DFT results

Task: estimate the GGA-PBE result for CaMnF4 (space group I4/mcm) (biaxially strained by +1.2% in the (001) plane).
Answer: magnetic moment per atom 0.8 Bohr magnetons per atom

Task: estimate the r²SCAN result for ordered MgS0.5Se0.5 (space group P4/mmm) (-0.75% uniaxial strain parallel to [110]).
Answer: lowest Γ-point phonon frequency excluding acoustic modes (imaginary reported as negative) 105.1 1/cm